{"compound": "La2 Nb3 Rh4 Ta1", "space_group": "C222, No. 21", "method": "BLYP", "remark": "doubtful: it includes the strain energy of another functional's geometry", "energy of formation [eV/atom]": -0.5}
{"compound": "Be1 Cu2 Sn1 Te4", "space_group": "I4̄2m, No. 121", "method": "PET-OMat-S (machine-learned potential)", "energy of formation [eV/atom]": -0.2}
{"compound": "Bi1 Cd1 Ge1 P1", "space_group": "I2₁2₁2₁, No. 24", "method": "optB88-vdW", "energy of formation [eV/atom]": 0.1}
{"compound": "Mg1 O4 S1", "space_group": "Pmn2₁, No. 31", "experimental value": "Mg1 O4 S1 (phase not stated): formation enthalpy -1310 kJ/mol (298 K)", "method": "LDA", "energy of formation [eV/atom]": -2.3}
{"compound": "Au3 Cr1", "space_group": "Pm3̄m, No. 221", "method": "HSE06", "remark": "doubtful: it includes the strain energy of another functional's geometry", "energy of formation [eV/atom]": -0.1}
{"compound": "Al1 As2 B6 P5", "space_group": "R3m, No. 160", "method": "HSE06", "remark": "doubtful: it includes the strain energy of another functional's geometry", "energy of formation [eV/atom]": -0.3}
{"compound": "Ni1 Si1 Sr1", "space_group": "P4/nmm, No. 129", "method": "TPSS", "energy of formation [eV/atom]": -0.5}
{"compound": "Au2 Ga1 Zr1", "space_group": "Fm3̄m, No. 225", "method": "rev-vdW-DF2", "energy of formation [eV/atom]": -0.5}
{"compound": "K2AgLiTeSe", "space_group": "I212121", "method": "BEEF-vdW", "remark": "doubtful: it includes the strain energy of another functional's geometry", "energy of formation [eV/atom]": -0.9}
{"compound": "Ba3 La1 O4", "space_group": "I4/mmm, No. 139", "method": "r²SCAN", "energy of formation [eV/atom]": -2.8}
{"compound": "Hf2 Pb1 S6 Sr1", "space_group": "Imm2, No. 44", "method": "r²SCAN", "energy of formation [eV/atom]": -1.7}
{"compound": "Al2 In1 Sr1 Zn1", "space_group": "Imm2, No. 44", "method": "PET-OMAD-S (machine-learned potential)", "energy of formation [eV/atom]": -0.3}
{"compound": "As1 Ga2 In2 P2 Sb1", "space_group": "P2, No. 3", "method": "LDA", "energy of formation [eV/atom]": -0.2}
{"compound": "F7 Lu1 Rb1 Y1", "space_group": "Amm2, No. 38", "method": "r²SCAN", "energy of formation [eV/atom]": -4.2}
{"compound": "In1 Ir1 Rh1 Ti1", "space_group": "F4̄3m, No. 216", "method": "r²SCAN", "energy of formation [eV/atom]": -0.7}
{"compound": "Sr2AuP", "space_group": "Fm-3m", "method": "PET-MAD-S 1.6 (machine-learned potential)", "energy of formation [eV/atom]": -1.0}
{"compound": "TiW3Si8", "space_group": "Pmmm", "method": "PBEsol", "energy of formation [eV/atom]": -0.5}
{"compound": "Al1 As3 Ga4 N2", "space_group": "R3m, No. 160", "method": "r²SCAN", "energy of formation [eV/atom]": -0.3}
{"compound": "Ba3 O4 Zn1", "space_group": "Cmmm, No. 65", "method": "PBEsol", "energy of formation [eV/atom]": -2.1}
{"compound": "Au1 Pd5 Ta4", "space_group": "Cmmm, No. 65", "method": "r²SCAN", "energy of formation [eV/atom]": -0.3}
{"compound": "Cu7 Ru1", "space_group": "Fm3̄m, No. 225", "method": "PET-OMat-S (machine-learned potential)", "energy of formation [eV/atom]": 0.1}
{"compound": "P4 Si1 Sn1 Zn2", "space_group": "I4̄, No. 82", "method": "optB88-vdW", "remark": "doubtful: it includes the strain energy of another functional's geometry", "energy of formation [eV/atom]": -0.3}
{"compound": "Ge1 Mn2 Pr1 Si1", "space_group": "Cmcm, No. 63", "method": "PBEsol", "energy of formation [eV/atom]": -0.5}
{"compound": "Al4 As1 P2 Sb1", "space_group": "R3m, No. 160", "method": "LDA", "remark": "doubtful: it includes the strain energy of another functional's geometry", "energy of formation [eV/atom]": -0.4}
{"compound": "Ag3 Br3 Fr2 I2", "space_group": "C2/m, No. 12", "method": "HSE06", "energy of formation [eV/atom]": -1.0}
{"compound": "SrYCd4", "space_group": "I-4m2", "method": "SevenNet-0 (machine-learned potential)", "energy of formation [eV/atom]": -0.2}
{"compound": "PbZn3TeSe2S", "space_group": "Pm", "method": "r2SCAN+SOC", "energy of formation [eV/atom]": -0.6}
{"compound": "C2 Mo1 V2", "space_group": "R3̄m, No. 166", "method": "optB88-vdW", "remark": "doubtful: it includes the strain energy of another functional's geometry", "energy of formation [eV/atom]": -0.3}
{"compound": "Ir2 Mo3 Ni2 W1", "space_group": "Fmm2, No. 42", "method": "PBEsol", "energy of formation [eV/atom]": -0.2}
{"compound": "Ag6 Ca3 Ga2 Sr1", "space_group": "R3m, No. 160", "method": "N12", "energy of formation [eV/atom]": -0.2}
{"compound": "L12 Fe₃Pt", "space_group": "Pm3̄m, No. 221", "method": "r²SCAN", "energy of formation [eV/atom]": -0.2}
{"compound": "S2 Se2 Ti1 W1", "space_group": "R3m, No. 160", "method": "r2SCAN+rVV10", "energy of formation [eV/atom]": -1.0}